Computed values

[r²SCAN ΔSCF on r²SCAN+rVV10 geometries] silanol-terminated SiO2 (α-cristobalite, (101) face) with 4.9 single ≡Si–OH sites per nm², Ge atom (bonded to 2 H, and to O of the surface) of intact adsorbed GeH2, adsorbed at an areal density of 0.61/nm² (remark: its lab check passed, but had no case like this; a 3p hole stands in for the 3d one; at best metastable, as a reacted form is lower): Ge 3d5/2 BE (vs. E_vac of the adsorbate-free surface, one-point calibration to experiment) = 35.75 eV
[r²SCAN+rVV10] ZnEt2 adsorbed on bare β-Mo2N(001), coverage 0.69 per nm², reacted: split into Zn (on Mo) and 2 × C2H5 (on Mo), 2 Zn-C bonds opened (remark: this method missed its lab check; the surface is metastable, as it has a lower form; other products may be lower): E_ads for reactive adsorption from the gas phase (negative if exothermic) = -2.60 eV
[r²SCAN+rVV10 on rescaled r²SCAN geometries] tantalum nitride TaN (P-6m2, no. 187), bound B–vacancy pair, with the vacancy on the Ta site, (remark: not checked against measurements): log10 of the vacancy-to-host-atom ratio at which half of the boron is trapped at 100 °C = -57.3, log10 of the vacancy-to-host-atom ratio at which half of the boron is trapped at 400 °C = -32.0, log10 of the vacancy-to-host-atom ratio at which half of the boron is trapped at 800 °C = -20.2
[ωB97M-V//ωB97X-D3(BJ)] gaseous InH2(SiMe3), name: dihydrido(trimethylsilyl)indium: Si(3p) character of the hole left by vertical ionisation = 32 %, In(5p) character of the hole left by vertical ionisation = 25 %, H(1s) character of the hole left by vertical ionisation = 22 %, C(2p) character of the hole left by vertical ionisation = 10 %, hole-orbital weight outside the occupied free-atom shells (vertical ionization) = 5 %, root-mean-square (RMS) radius of the orbital from which the electron is removed in vertical ionization = 2.2 angstrom